HSE06@PBE run on high quartz (silica), +1.6% biaxial strain in (10-10), no Poisson relaxation finished: calculated band-gap energy = 7.20 eV; vs experiment: unstrained SiO2 (quartz, P3121): band gap 9.0 eV (approximate)
HSE06 run on GaAlNP (P3m1), -1% biaxial strain in the (0001) plane finished: calculated band-gap energy = 0.00 eV
GW (G0W0 from LDA) run on Al3As2Sb (P3m1), +3% shear strain between [11-20] and [1-100] finished: calculated band-gap energy = 0.94 eV
PBE run on Y2GeMoS8 (I-4m2), -2% (001) biaxial strain finished: calculated direct band gap = 0.805 eV
vdW-DF-cx run on NbWSe4 (P-6m2), on the lattice of NbWS4 finished: average DOS within approximately ±0.2 eV of the Fermi level = 0.448 states/eV per atom
WC run on Zr2MoSnTe8 (P2/m) finished: average DOS within approximately ±0.4 eV of the Fermi level = 0.547 states/eV per atom, spin polarization near the Fermi level = 11.73 %, largest on-site spin moment = 0.870 μ_B
r²SCAN run on CrWN2 (Pmm2), -1% strain applied along the [010] axis finished: atomic volume = 9.1 Å3/atom
optB86b-vdW+U run on RbCuAl2O4 (P-6m2), at a pressure of 9 GPa finished: average DOS within approximately ±0.2 eV of the Fermi level = 0.135 states/eV per atom
WC run on GeSe, sheet finished: ionization potential (IP) = 4.33 eV
HSE06@PBE run on zinc-blende aluminum phosphide, same cell size and shape as GaP finished: calculated direct band gap = 4.320 eV; vs experiment: unstrained AlP (F-43m): smallest direct gap 3.6 eV (298 K)
PBE0@PBE run on ordered W0.5Mo0.5S2, nanosheet finished: ionization potential (IP) = 6.38 eV
PBE+D3(BJ) run on In2Sb2SeTe5 (Cm) finished: atomic volume = 29.9 Å3/atom
HSE06 run on Ga3Al2P3As2 (R3m) finished: calculated band-gap energy = 1.92 eV
PET-OMAD-S (machine-learned potential) run on Mo6SbSe8 (R-3) finished: incompressibility = 68 GPa
PBE+D3(BJ) run on zinc-blende boron phosphide (F-43m) finished: mean electronic dielectric constant ε∞ = 9.180, mean long-wavelength refractive index = 3.030, extraordinary minus ordinary refractive index = 0.000; vs experiment: electronic permittivity 8.6 (zincblende), refractive index 3.25 (at 589 nm)
PET-OMat-S (machine-learned potential) run on Cr4AlSnC2 (P-6m2) finished: ΔHf = -0.06 eV atom⁻¹
LDA run on CoNiAl2 (P4/mmm), at 16 GPa finished: a-axis lattice constant = 2.735 Å, c-axis length = 5.557 Å, volumetric mass density = 6.856 g/cm³, mean nearest-neighbour distance = 2.376 Å, d_min(Ni–first shell) = 2.391 Å, longest Ni–neighbour distance in the first coordination sphere = 2.391 Å
LDA run on ordered PtS0.5Se1.5 (P2_1/m), -1% strain applied along the [001] axis finished: calculated band-gap energy = 0.00 eV
MS2 run on ZrAl3-type Pd3Tl (I4/mmm), +0.5% biaxial strain in the (110) plane finished: atomic volume = 16.2 Å3/atom
r2SCAN+D3(BJ) run on SbIn2As3 (P-6m2) finished: average DOS within approximately ±0.2 eV of the Fermi level = 0.416 states/eV per atom
PET-OMat-S (machine-learned potential) run on NbReSSe3 (P3m1) (remark: doubtful: it includes the strain energy of another functional's geometry) finished: ΔHf = -0.48 eV atom⁻¹
PBE run on TlGaBi2 (P4/mmm) finished: average DOS within approximately ±0.2 eV of the Fermi level = 0.601 states/eV per atom
r²SCAN run on Ti2TaRu3Ge3 (Amm2) finished: average DOS within approximately ±0.2 eV of the Fermi level = 0.513 states/eV per atom
PBEsol run on Zn2Ge2C3 (R3m) finished: ΔHf = 0.75 eV atom⁻¹